DFT results

[r2SCAN + T-matrix and Boltzmann transport] wurtzite BeO [P63mc], Ga on Be's site, charge -1, no free-carrier scattering, 1e20 defects/cm³, 300 K, relaxation-time approximation (remark: this method missed its lab check on dopants that give free carriers; the defect's scattering is probably a little low): frequency below which phonons contribute 50% of κ_L = 10 THz, phonon MFP at 50% thermal conductivity accumulation = 26 nm
[r2SCAN + T-matrix and Boltzmann transport] ZB InAs, gadolinium at the indium position, defect charge q = 0, n_def = 1 × 10^20 cm^-3, T = 300 K, RTA solution (remark: this method missed its lab check; the host's gap nearly or wholly closes in this functional): frequency below which phonons contribute 50% of κ_L = 0.92 THz, phonon MFP at 50% thermal conductivity accumulation = 220 nm
[r2SCAN + T-matrix and Boltzmann transport] w-InN, yttrium at the indium position, defect charge q = 0, n_def = 1 × 10^20 cm^-3, T = 300 K, RTA solution (remark: this method missed its lab check): frequency below which phonons contribute 50% of κ_L = 2.2 THz, phonon MFP at 50% thermal conductivity accumulation = 200 nm
[PBEsol (partly with r2SCAN force constants) + T-matrix and Boltzmann transport] zinc-blende GaAs, tantalum at the gallium position, +2 charge state, 1 × 10²⁰ defects per cm³, at 300 K within the relaxation time approximation, excluding scattering by free carriers (remark: the same calculation in r2SCAN missed its lab check on dopants that give free carriers; the defect's scattering is probably a little low; from a small supercell, whose images affect the defect strongly): frequency below which phonons contribute 50% of κ_L = 1.1 THz, phonon MFP at 50% thermal conductivity accumulation = 200 nm
[HSE06 (partly with r2SCAN force constants) + T-matrix and Boltzmann transport] diamond-cubic Ge [Fd-3m], substitutional iodine atom, +1 charge state, 1 × 10²⁰ defects per cm³, at 300 K within the relaxation time approximation, excluding scattering by free carriers (remark: the same calculation in r2SCAN missed its lab check on dopants that give free carriers; rough, as its electronic state depends on the k-points; the force constants are rough): frequency below which phonons contribute 50% of κ_L = 0.86 THz, phonon MFP at 50% thermal conductivity accumulation = 980 nm
[r2SCAN + T-matrix and Boltzmann transport] β-Ga2O3, interstitial aluminum, +3 charge state, 1 × 10²⁰ defects per cm³, at 300 K within the relaxation time approximation, excluding scattering by free carriers (remark: this method missed its lab check on dopants that give free carriers; the defect's scattering is probably a little low): frequency below which phonons contribute 50% of κ_L = 1.7 THz, phonon MFP at 50% thermal conductivity accumulation = 97 nm
[PBEsol (partly with r2SCAN force constants) + T-matrix and Boltzmann transport] wurtzite GaN [P63mc], interstitial P, neutral, 1 unpaired electron, 1e20 defects/cm³, 300 K, relaxation-time approximation (remark: the same calculation in r2SCAN missed its lab check; leaves out scattering by the defect's spin or reorientation; from a small supercell, whose images affect the defect strongly): frequency below which phonons contribute 50% of κ_L = 1.9 THz, phonon MFP at 50% thermal conductivity accumulation = 760 nm
[r2SCAN + T-matrix and Boltzmann transport] zinc-blende InP [F-43m], interstitial C, neutral, 2 unpaired electrons, 1e20 defects/cm³, 300 K, relaxation-time approximation (remark: this method missed its lab check; leaves out scattering by the defect's spin or reorientation; rough, as an atom is too loosely held to be harmonic): frequency below which phonons contribute 50% of κ_L = 1.1 THz, phonon MFP at 50% thermal conductivity accumulation = 200 nm
[PBEsol (partly with r2SCAN force constants) + T-matrix and Boltzmann transport] AlSb [F-43m], Sb vacancy, +1 charge state, 1 × 10²⁰ defects per cm³, at 300 K within the relaxation time approximation, excluding scattering by free carriers (remark: the same calculation in r2SCAN missed its lab check on dopants that give free carriers; the defect's scattering is probably a little low; a lower structure may have been missed; this charge state may not be the stable one; rough, as an atom is too loosely held to be harmonic): frequency below which phonons contribute 50% of κ_L = 0.69 THz, phonon MFP at 50% thermal conductivity accumulation = 460 nm
[r2SCAN + T-matrix and Boltzmann transport] rutile GeO2 [P4_2/mnm], interstitial hydrogen, +1 charge state, 1 × 10²⁰ defects per cm³, at 300 K within the relaxation time approximation, excluding scattering by free carriers (remark: this method missed its lab check on dopants that give free carriers; the defect's scattering is probably a little low): frequency below which phonons contribute 50% of κ_L = 3.9 THz, phonon MFP at 50% thermal conductivity accumulation = 72 nm
[PBEsol (partly with r2SCAN force constants) + T-matrix and Boltzmann transport] BN [F-43m], Zr on B's site, neutral, 1 unpaired electron, 1e20 defects/cm³, 300 K, relaxation-time approximation (remark: the same calculation in r2SCAN missed its lab check; leaves out scattering by the defect's spin or reorientation; from a small supercell, whose images affect the defect strongly; the force constants are rough; sensitive to a small gap between the defect's levels): frequency below which phonons contribute 50% of κ_L = 12 THz, phonon MFP at 50% thermal conductivity accumulation = 73 nm
[r2SCAN + T-matrix and Boltzmann transport] ZnTe [F-43m], oxygen at the tellurium position, RTA at T = 300 K, 1×10²⁰ cm⁻³ neutral defects, O displaced from the lattice site after relaxation (remark: this method missed its lab check): frequency below which phonons contribute 50% of κ_L = 0.89 THz, phonon MFP at 50% thermal conductivity accumulation = 170 nm
[r2SCAN + T-matrix and Boltzmann transport] ZnInGaO4 [R3m], strontium at the zinc position, ordered structure, neutral defects at 1 × 10²⁰ cm⁻³, 300 K, RTA (remark: this method missed its lab check; the real, disordered material conducts heat much less well): frequency below which phonons contribute 50% of κ_L = 1.6 THz, phonon MFP at 50% thermal conductivity accumulation = 93 nm
[PBEsol (partly with r2SCAN force constants) + T-matrix and Boltzmann transport] 3C-SiC [F-43m], cobalt at the silicon position, RTA solution at 300 K, charge-neutral centers with 1 unpaired electron, N_def = 1×10^20 cm^-3 (remark: the same calculation in r2SCAN missed its lab check; leaves out scattering by the defect's spin or reorientation; rough, as its spin state depends on the k-points; rough, as an atom is too loosely held to be harmonic): frequency below which phonons contribute 50% of κ_L = 8.7 THz, phonon MFP at 50% thermal conductivity accumulation = 40 nm
[HSE06 (partly with r2SCAN force constants) + T-matrix and Boltzmann transport] α-Al2O3 [R-3c], scandium at the aluminum position, q = -1, 1 unpaired spin, defect density 1e20 cm⁻³, RTA at 300 K without phonon-carrier scattering (remark: the same calculation in r2SCAN missed its lab check on dopants that give free carriers; the defect's scattering is probably a little low; leaves out scattering by the defect's spin or reorientation): frequency below which phonons contribute 50% of κ_L = 4.1 THz, phonon MFP at 50% thermal conductivity accumulation = 49 nm
[PBEsol (partly with r2SCAN force constants) + T-matrix and Boltzmann transport] bixbyite In2O3, lead at the indium position, 1 × 10²⁰ cm⁻³ defects in the +1 charge state on C2 indium sites, relaxation time approximation at 300 K, excluding phonon scattering by free carriers (remark: the same calculation in r2SCAN missed its lab check on dopants that give free carriers; the defect's scattering is probably a little low): frequency below which phonons contribute 50% of κ_L = 1.4 THz, phonon MFP at 50% thermal conductivity accumulation = 120 nm
[HSE06 (partly with r2SCAN force constants) + T-matrix and Boltzmann transport] cassiterite (SnO2), manganese at the tin position, neutral defect with 3 unpaired electrons, concentration 1 × 10²⁰ cm⁻³, T = 300 K, RTA (remark: the same calculation in r2SCAN missed its lab check; leaves out scattering by the defect's spin or reorientation): frequency below which phonons contribute 50% of κ_L = 2.8 THz, phonon MFP at 50% thermal conductivity accumulation = 87 nm